Computed values

Formula & System & Theory & Remark & Adsorption energy before reaction (negative if bound) [eV] & Reaction energy (from the separated reactants to the product) [eV] \\
\hline
Br-terminated Si(100)-(2×1), one Br per dimer atom & etch step (*Si)2SiBr2 + HBr(g) → (*Si)SiBr3 + *SiH (HBr breaking the Si-Si back bond; once the site has reacted with 1 HBr), A = 1.18 nm² per surface cell & HSE06-D3(BJ)//r2SCAN+rVV10 & not checked against measurements; includes the strain of a crowded layer & -0.27 & -0.25 \\